Computed values

According to hybrid DFT (HSE06), Ba2SnO4 (I4/mmm, No. 139) has a calculated min. direct gap of 4.245 eV.

At the PBE+D3+SOC level, CdHgS2 (R3m, No. 160) shows a calculated min. direct gap of 0.414 eV.

According to HSE06@PBE, Ge3Si3N8 (P-6, No. 174) (-2% biaxial strain in the (0001) plane) has a calculated min. direct gap of 5.007 eV.

According to DFT (PBE), Na6S5O (P31m) (-1.5% biaxial strain in the (0001) plane) has a calculated min. direct gap of 1.278 eV.